Relaxed structures from a DFT study of C on Si's site at the Frank partial of vacancy type in Si (Fd-3m)

They can include metastable forms and reference structures, such as a clean host or a free molecule. Learned potentials proposed many of the starting structures, and made any amorphous part.

The defect in the dipole's cell (CSi615, charge -2), relaxed in r2SCAN:
616
Lattice="21.269 -20.057 -2.2998 19.0102 20.057 1.6686 0 0 15.3992" pbc="T T T"
Si 31.865 -7.036 -0.557
Si 34.038 -6.03 -0.59
Si 34.053 -3.638 -0.616
Si 29.586 -3.13 -0.62
Si 36.285 -2.78 -0.626
Si 27.473 -6.75 -0.455
Si 20.714 -16.521 -0.35
Si 23.002 -13.382 -0.364
Si 23.038 -11.029 -0.367
Si 29.719 -10.592 -0.445
Si 25.268 -10.158 -0.395
Si 25.302 -7.796 -0.396
Si 20.744 -7.298 -0.356
Si 27.485 -4.353 -0.448
Si 22.936 -4.215 -0.358
Si 18.641 -1.136 -0.387
Si 18.442 -17.273 -0.343
Si 20.746 -14.17 -0.344
Si 16.185 -13.323 -0.306
Si 16.203 -10.961 -0.297
Si 18.486 -10.34 -0.331
Si 18.503 -8.021 -0.337
Si 14.023 -6.882 -0.295
Si 20.736 -4.991 -0.348
Si 14.039 -4.547 -0.33
Si 16.345 -4.163 -0.343
Si 22.747 -1.935 -0.282
Si 24.859 -1.129 -0.307
Si 11.761 -9.722 -0.2
Si 11.732 -7.334 -0.168
Si 7.36 -6.064 -0.086
Si 9.66 -2.893 -0.05
Si 24.807 1.133 -0.127
Si 7.392 -3.645 -0.045
Si 2.818 -0.387 0.039
Si 27.086 1.352 -0.005
Si 7.307 0.433 0.128
Si 9.544 -0.352 0.242
Si 30.708 0.36 1.053
Si 32.954 -0.42 1.179
Si 30.734 -3.873 1.315
Si 32.912 -2.853 1.303
Si 13.193 -1.37 1.27
Si 39.704 -0.38 1.3
Si 37.458 0.4 1.274
Si 30.722 -6.297 1.366
Si 15.474 -1.133 1.425
Si 30.615 2.896 1.36
Si 32.884 3.651 1.358
Si 32.92 6.069 1.401
Si 26.371 -13.257 1.535
Si 26.407 -10.88 1.524
Si 28.574 -9.855 1.476
Si 28.612 -7.458 1.465
Si 24.135 -7.138 1.54
Si 26.316 -3.855 1.534
Si 15.42 1.133 1.53
Si 28.553 7.342 1.483
Si 28.523 9.73 1.516
Si 21.862 -17.287 1.572
Si 24.118 -16.49 1.566
Si 17.321 -14.123 1.61
Si 24.145 -14.127 1.558
Si 19.599 -13.421 1.586
Si 19.63 -11.082 1.589
Si 21.886 -10.316 1.564
Si 15.11 -10.098 1.636
Si 21.907 -7.983 1.565
Si 15.109 -7.753 1.625
Si 17.399 -7.242 1.592
Si 17.42 -4.944 1.583
Si 24.128 -4.811 1.559
Si 19.64 -4.228 1.581
Si 12.967 -3.656 1.593
Si 19.612 -1.921 1.571
Si 21.753 -1.154 1.644
Si 17.529 1.95 1.604
Si 26.25 4.545 1.64
Si 26.266 6.882 1.609
Si 21.788 8.011 1.644
Si 21.802 10.335 1.643
Si 24.081 10.965 1.614
Si 24.096 13.329 1.622
Si 12.837 -10.654 1.707
Si 26.056 -1.573 1.674
Si 21.685 1.146 1.688
Si 17.347 4.23 1.677
Si 23.944 4.166 1.658
Si 12.756 4.435 1.738
Si 19.551 5.004 1.67
Si 19.54 7.31 1.675
Si 14.976 7.819 1.713
Si 15.014 10.179 1.716
Si 17.245 11.046 1.686
Si 17.28 13.398 1.681
Si 19.537 14.18 1.661
Si 19.567 16.532 1.666
Si 21.839 17.286 1.658
Si 8.416 -7.008 1.822
Si 10.66 -6.377 1.783
Si 10.662 -3.957 1.833
Si 23.83 1.897 1.788
Si 12.786 6.814 1.754
Si 10.558 10.618 1.767
Si 3.978 -3.561 1.907
Si 6.248 -2.811 1.897
Si 3.992 2.795 1.942
Si 10.682 3.149 1.931
Si 6.223 3.654 1.934
Si 6.24 6.047 1.909
Si 8.41 7.06 1.877
Si 6.192 -0.397 2.027
Si 27.671 0.126 1.995
Si 3.956 0.402 1.976
Si 10.565 0.677 2.225
Si 29.709 -0.665 2.934
Si 12.61 -0.126 3.142
Si 34.076 0.409 3.132
Si 34.048 -3.636 3.234
Si 29.591 -3.127 3.237
Si 36.283 -2.779 3.224
Si 36.315 -0.388 3.184
Si 31.86 -7.03 3.294
Si 34.034 -6.028 3.26
Si 34.031 2.822 3.267
Si 36.301 3.571 3.258
Si 29.619 3.965 3.33
Si 31.867 7.015 3.343
Si 29.709 -10.571 3.403
Si 27.486 -6.782 3.419
Si 27.517 -4.404 3.438
Si 16.452 -1.898 3.381
Si 29.623 6.383 3.382
Si 18.441 -17.274 3.508
Si 20.713 -16.522 3.5
Si 20.746 -14.172 3.507
Si 23.001 -13.384 3.487
Si 16.186 -13.322 3.544
Si 23.038 -11.032 3.485
Si 18.486 -10.34 3.52
Si 25.266 -10.159 3.457
Si 18.503 -8.021 3.514
Si 25.301 -7.799 3.459
Si 20.744 -7.298 3.495
Si 20.734 -4.991 3.503
Si 14.036 -4.551 3.521
Si 16.341 -4.168 3.507
Si 22.937 -4.219 3.498
Si 18.594 -1.137 3.486
Si 18.529 1.164 3.536
Si 14.214 1.588 3.452
Si 25.177 7.751 3.542
Si 25.174 10.099 3.53
Si 27.446 10.66 3.459
Si 16.203 -10.96 3.554
Si 14.019 -6.885 3.556
Si 22.76 -1.94 3.571
Si 24.87 -1.126 3.646
Si 20.671 1.933 3.6
Si 27.316 3.66 3.572
Si 13.957 3.876 3.638
Si 20.644 4.238 3.593
Si 16.151 4.824 3.614
Si 22.867 4.944 3.587
Si 16.145 7.153 3.629
Si 22.886 7.242 3.576
Si 18.376 7.994 3.606
Si 18.397 10.327 3.605
Si 13.872 10.903 3.646
Si 20.658 11.078 3.578
Si 13.907 13.279 3.634
Si 20.685 13.422 3.58
Si 16.135 14.144 3.609
Si 22.96 14.131 3.555
Si 16.159 16.506 3.6
Si 18.417 17.3 3.593
Si 11.76 -9.725 3.65
Si 11.73 -7.336 3.683
Si 24.83 1.137 3.731
Si 11.648 7.513 3.691
Si 11.695 9.901 3.687
Si 7.36 -6.064 3.764
Si 7.393 -3.646 3.805
Si 9.661 -2.894 3.8
Si 9.533 3.899 3.849
Si 9.549 6.329 3.802
Si 2.818 -0.386 3.889
Si 0.571 0.393 3.864
Si 27.106 1.37 3.873
Si 7.359 2.869 3.862
Si 7.307 0.434 3.977
Si 9.544 -0.353 4.09
Si 30.733 0.369 4.915
Si 32.969 -0.419 5.036
Si 13.193 -1.37 5.132
Si 39.702 -0.38 5.149
Si 37.454 0.399 5.123
Si 30.721 -6.294 5.223
Si 30.733 -3.869 5.175
Si 32.914 -2.851 5.158
Si 30.62 2.901 5.213
Si 32.887 3.655 5.21
Si 28.575 -9.853 5.344
Si 28.613 -7.455 5.348
Si 15.475 -1.135 5.297
Si 32.921 6.071 5.252
Si 28.552 7.34 5.333
Si 21.862 -17.287 5.423
Si 24.118 -16.49 5.416
Si 24.145 -14.126 5.41
Si 19.6 -13.421 5.437
Si 26.371 -13.256 5.386
Si 19.631 -11.081 5.44
Si 26.407 -10.878 5.377
Si 21.887 -10.314 5.415
Si 21.907 -7.981 5.416
Si 17.399 -7.243 5.443
Si 24.136 -7.136 5.394
Si 17.419 -4.944 5.434
Si 24.129 -4.808 5.418
Si 19.639 -4.228 5.433
Si 26.317 -3.852 5.394
Si 12.968 -3.657 5.445
Si 19.611 -1.921 5.422
Si 15.42 1.131 5.384
Si 28.522 9.728 5.366
Si 17.322 -14.122 5.461
Si 15.109 -10.099 5.487
Si 15.109 -7.754 5.475
Si 21.753 -1.153 5.489
Si 21.684 1.146 5.532
Si 17.528 1.95 5.46
Si 17.347 4.23 5.531
Si 23.943 4.166 5.517
Si 26.25 4.543 5.503
Si 19.55 5.003 5.522
Si 26.265 6.881 5.464
Si 19.54 7.309 5.526
Si 21.787 8.013 5.512
Si 21.801 10.336 5.502
Si 17.245 11.047 5.535
Si 24.081 10.965 5.462
Si 24.096 13.329 5.471
Si 17.28 13.399 5.53
Si 19.538 14.18 5.508
Si 19.567 16.532 5.513
Si 21.838 17.286 5.507
Si 12.835 -10.656 5.558
Si 10.66 -6.377 5.633
Si 26.052 -1.575 5.63
Si 23.829 1.895 5.635
Si 12.756 4.435 5.586
Si 12.786 6.814 5.601
Si 14.977 7.819 5.561
Si 15.015 10.179 5.564
Si 10.556 10.625 5.617
Si 8.416 -7.009 5.673
Si 10.662 -3.958 5.683
Si 6.248 -2.81 5.747
Si 8.405 7.074 5.725
Si 3.978 -3.56 5.756
Si 3.956 0.404 5.825
Si 3.992 2.797 5.791
Si 10.682 3.15 5.779
Si 6.223 3.657 5.783
Si 6.24 6.051 5.758
Si 6.192 -0.396 5.876
Si 27.675 0.124 5.864
Si 10.559 0.68 6.071
Si 29.719 -0.655 6.789
Si 36.318 -0.387 7.039
Si 12.599 -0.119 6.991
Si 34.08 0.41 6.99
Si 31.866 -7.035 7.142
Si 34.039 -6.029 7.11
Si 34.053 -3.637 7.084
Si 29.588 -3.113 7.096
Si 36.286 -2.779 7.074
Si 34.031 2.822 7.119
Si 36.302 3.571 7.109
Si 16.49 -1.894 7.245
Si 29.617 3.96 7.182
Si 29.619 6.38 7.233
Si 31.864 7.013 7.194
Si 23.002 -13.381 7.338
Si 23.039 -11.027 7.336
Si 29.721 -10.594 7.251
Si 25.268 -10.154 7.308
Si 25.304 -7.791 7.314
Si 20.744 -7.296 7.346
Si 27.476 -6.743 7.295
Si 27.485 -4.343 7.332
Si 14.208 1.591 7.302
Si 27.446 10.658 7.309
Si 18.442 -17.272 7.358
Si 20.714 -16.521 7.351
Si 20.747 -14.17 7.357
Si 16.186 -13.322 7.395
Si 16.203 -10.96 7.404
Si 18.486 -10.339 7.37
Si 18.504 -8.02 7.365
Si 14.022 -6.883 7.407
Si 20.736 -4.989 7.355
Si 14.039 -4.547 7.372
Si 16.346 -4.164 7.359
Si 22.936 -4.211 7.355
Si 22.748 -1.931 7.426
Si 18.643 -1.136 7.363
Si 18.537 1.163 7.389
Si 20.677 1.934 7.449
Si 27.316 3.64 7.433
Si 20.645 4.237 7.445
Si 22.891 7.22 7.438
Si 25.174 7.757 7.39
Si 25.172 10.103 7.379
Si 20.654 11.089 7.428
Si 20.683 13.429 7.429
Si 22.96 14.132 7.404
Si 16.159 16.507 7.448
Si 18.417 17.299 7.441
Si 11.76 -9.724 7.501
Si 11.732 -7.335 7.534
Si 13.955 3.878 7.487
Si 16.147 4.827 7.464
Si 22.876 4.913 7.461
Si 16.143 7.155 7.479
Si 11.649 7.512 7.539
Si 18.375 7.995 7.455
Si 11.695 9.9 7.534
Si 18.396 10.328 7.455
Si 13.872 10.903 7.494
Si 13.907 13.279 7.481
Si 16.135 14.145 7.458
Si 7.36 -6.063 7.613
Si 9.66 -2.892 7.65
Si 24.856 -1.134 7.607
Si 24.81 1.131 7.586
Si 9.549 6.328 7.645
Si 7.392 -3.645 7.654
Si 2.817 -0.386 7.738
Si 0.571 0.393 7.714
Si 27.086 1.346 7.743
Si 7.359 2.869 7.71
Si 9.532 3.898 7.696
Si 7.306 0.434 7.826
Si 9.543 -0.352 7.94
Si 30.729 0.369 8.773
Si 32.964 -0.42 8.892
Si 30.742 -3.877 9.019
Si 32.917 -2.854 9.007
Si 13.182 -1.368 8.973
Si 39.703 -0.38 9
Si 37.457 0.4 8.976
Si 30.727 -6.303 9.069
Si 15.46 -1.134 9.133
Si 30.618 2.898 9.065
Si 32.886 3.654 9.062
Si 32.921 6.07 9.102
Si 26.372 -13.262 9.234
Si 26.409 -10.886 9.224
Si 28.582 -9.876 9.181
Si 28.629 -7.488 9.178
Si 24.134 -7.138 9.245
Si 15.419 1.133 9.231
Si 28.55 7.338 9.184
Si 28.522 9.728 9.217
Si 21.863 -17.288 9.272
Si 24.119 -16.492 9.266
Si 17.323 -14.121 9.311
Si 24.146 -14.13 9.258
Si 19.6 -13.419 9.287
Si 19.632 -11.079 9.29
Si 21.886 -10.312 9.266
Si 15.11 -10.098 9.337
Si 21.909 -7.977 9.266
Si 15.112 -7.752 9.326
Si 17.404 -7.237 9.294
Si 17.424 -4.938 9.285
Si 24.124 -4.812 9.275
Si 19.645 -4.219 9.285
Si 26.263 -3.779 9.302
Si 12.965 -3.656 9.293
Si 19.678 -1.915 9.308
Si 17.528 1.953 9.307
Si 26.243 4.556 9.343
Si 26.261 6.891 9.309
Si 21.799 10.345 9.347
Si 24.08 10.968 9.312
Si 24.095 13.331 9.321
Si 12.835 -10.658 9.407
Si 21.84 -1.151 9.4
Si 21.69 1.144 9.38
Si 23.955 4.113 9.396
Si 17.344 4.232 9.379
Si 12.755 4.436 9.436
Si 19.548 5.002 9.372
Si 19.538 7.309 9.376
Si 14.975 7.82 9.411
Si 21.783 8.024 9.354
Si 15.013 10.18 9.414
Si 17.244 11.047 9.384
Si 17.279 13.4 9.38
Si 19.536 14.183 9.359
Si 19.567 16.534 9.364
Si 21.838 17.286 9.356
Si 8.415 -7.008 9.522
Si 10.659 -6.377 9.482
Si 10.661 -3.958 9.533
Si 23.855 1.827 9.537
Si 12.785 6.815 9.451
Si 10.558 10.618 9.466
Si 3.978 -3.56 9.606
Si 6.248 -2.81 9.596
Si 3.992 2.795 9.64
Si 10.68 3.151 9.628
Si 6.223 3.654 9.632
Si 6.24 6.046 9.607
Si 8.41 7.059 9.573
Si 25.865 -1.505 9.731
Si 6.192 -0.396 9.726
Si 27.626 0.088 9.738
Si 3.955 0.402 9.675
Si 10.559 0.68 9.922
Si 29.691 -0.672 10.627
Si 12.602 -0.12 10.841
Si 34.079 0.409 10.843
Si 34.054 -3.639 10.935
Si 29.588 -3.138 10.936
Si 36.287 -2.78 10.925
Si 36.317 -0.388 10.89
Si 31.868 -7.038 10.992
Si 34.039 -6.031 10.96
Si 34.033 2.822 10.969
Si 36.302 3.572 10.959
Si 29.602 3.946 11.034
Si 31.86 7.008 11.043
Si 29.72 -10.592 11.103
Si 27.491 -6.802 11.114
Si 27.516 -4.429 11.132
Si 16.457 -1.898 11.079
Si 29.614 6.371 11.084
Si 18.442 -17.274 11.207
Si 20.714 -16.523 11.2
Si 20.746 -14.173 11.206
Si 23.001 -13.387 11.186
Si 16.19 -13.314 11.243
Si 23.038 -11.035 11.183
Si 18.498 -10.319 11.219
Si 25.267 -10.168 11.155
Si 18.527 -7.992 11.213
Si 25.304 -7.81 11.156
Si 20.774 -7.247 11.194
Si 20.777 -4.922 11.205
Si 14.034 -4.55 11.22
Si 16.34 -4.168 11.207
Si 22.988 -4.106 11.202
Si 18.601 -1.135 11.185
Si 18.534 1.166 11.235
Si 14.211 1.591 11.151
Si 25.173 7.76 11.24
Si 25.172 10.105 11.229
Si 27.445 10.66 11.158
Si 16.213 -10.948 11.253
Si 11.759 -9.725 11.349
Si 14.019 -6.884 11.255
Si 23.092 -1.784 11.294
Si 20.679 1.928 11.299
Si 27.288 3.664 11.271
Si 13.954 3.879 11.337
Si 20.642 4.234 11.293
Si 16.146 4.827 11.314
Si 22.865 4.942 11.286
Si 16.142 7.156 11.329
Si 22.886 7.243 11.275
Si 18.374 7.995 11.305
Si 18.396 10.329 11.305
Si 13.873 10.903 11.345
Si 20.654 11.088 11.278
Si 13.909 13.278 11.332
Si 20.683 13.429 11.279
Si 16.136 14.144 11.308
Si 22.96 14.133 11.254
Si 16.161 16.507 11.299
Si 18.418 17.3 11.292
Si 11.729 -7.337 11.382
C 24.862 -1.073 11.36
Si 24.838 0.839 11.427
Si 11.649 7.511 11.389
Si 11.697 9.899 11.384
Si 7.359 -6.063 11.463
Si 7.392 -3.645 11.505
Si 9.66 -2.893 11.499
Si 9.533 3.897 11.547
Si 9.551 6.325 11.498
Si 2.819 -0.387 11.589
Si 0.573 0.392 11.564
Si 27.074 1.375 11.576
Si 7.359 2.868 11.56
Si 7.306 0.433 11.677
Si 9.542 -0.352 11.79
Si 30.711 0.36 12.615
Si 32.955 -0.422 12.739
Si 13.183 -1.368 12.825
Si 39.705 -0.381 12.85
Si 37.459 0.399 12.825
Si 30.725 -6.305 12.917
Si 30.739 -3.881 12.866
Si 32.916 -2.855 12.855
Si 30.616 2.896 12.915
Si 32.886 3.656 12.909
Si 28.581 -9.874 13.036
Si 28.626 -7.485 13.03
Si 26.276 -3.813 13.032
Si 25.871 -1.528 12.989
Si 15.463 -1.134 12.985
Si 32.924 6.074 12.952
Si 28.55 7.339 13.032
Si 21.863 -17.288 13.122
Si 24.118 -16.492 13.116
Si 24.145 -14.129 13.108
Si 19.599 -13.42 13.135
Si 26.371 -13.262 13.085
Si 19.631 -11.08 13.138
Si 26.408 -10.886 13.075
Si 21.885 -10.315 13.111
Si 21.907 -7.981 13.112
Si 17.404 -7.237 13.14
Si 24.133 -7.148 13.086
Si 17.423 -4.939 13.131
Si 24.125 -4.824 13.104
Si 19.644 -4.222 13.13
Si 12.965 -3.656 13.144
Si 19.667 -1.92 13.087
Si 21.824 -1.148 13.146
Si 15.42 1.132 13.081
Si 28.521 9.728 13.065
Si 17.322 -14.122 13.16
Si 15.112 -10.095 13.186
Si 15.113 -7.751 13.173
Si 21.683 1.146 13.242
Si 17.528 1.953 13.156
Si 23.958 4.109 13.174
Si 17.343 4.232 13.229
Si 26.244 4.559 13.196
Si 19.548 5.002 13.22
Si 26.26 6.892 13.161
Si 19.538 7.309 13.224
Si 21.783 8.023 13.203
Si 21.799 10.344 13.198
Si 17.244 11.047 13.235
Si 24.08 10.968 13.163
Si 24.095 13.331 13.171
Si 17.28 13.399 13.23
Si 19.537 14.182 13.209
Si 19.567 16.533 13.214
Si 21.839 17.286 13.207
Si 12.838 -10.653 13.256
Si 10.659 -6.377 13.332
Si 23.855 1.822 13.278
Si 12.754 4.436 13.286
Si 12.785 6.814 13.302
Si 14.975 7.82 13.262
Si 15.014 10.18 13.264
Si 10.56 10.617 13.316
Si 8.415 -7.009 13.371
Si 10.661 -3.958 13.382
Si 6.247 -2.811 13.447
Si 8.41 7.06 13.425
Si 3.978 -3.561 13.457
Si 27.6 0.081 13.507
Si 3.956 0.402 13.526
Si 3.992 2.795 13.491
Si 10.681 3.15 13.479
Si 6.224 3.654 13.483
Si 6.241 6.047 13.457
Si 6.192 -0.397 13.577
Si 10.559 0.68 13.772
Si 29.665 -0.679 14.462
Si 36.318 -0.388 14.737
Si 12.601 -0.12 14.69
Si 34.079 0.408 14.684
Si 34.031 2.821 14.816
Si 36.301 3.571 14.807
Si 16.487 -1.894 14.92
Si 29.616 3.964 14.879
Si 29.621 6.383 14.932
Si 31.865 7.015 14.893
Si 14.209 1.591 15
Si 27.445 10.659 15.008
Si 18.537 1.163 15.083
Si 27.314 3.647 15.111
Si 20.645 4.239 15.141
Si 22.879 4.908 15.11
Si 22.893 7.217 15.111
Si 25.174 7.757 15.091
Si 25.171 10.103 15.08
Si 20.654 11.088 15.128
Si 20.683 13.429 15.13
Si 22.96 14.132 15.105
Si 16.161 16.506 15.149
Si 18.418 17.298 15.142
Si 20.676 1.936 15.154
Si 13.954 3.879 15.187
Si 16.147 4.827 15.164
Si 16.143 7.156 15.179
Si 11.649 7.511 15.24
Si 18.375 7.994 15.154
Si 11.697 9.899 15.236
Si 18.396 10.328 15.155
Si 13.873 10.902 15.195
Si 13.909 13.277 15.183
Si 16.136 14.144 15.159
Si 9.551 6.324 15.349
Si 0.573 0.392 15.414
Si 7.359 2.868 15.411
Si 9.534 3.896 15.399
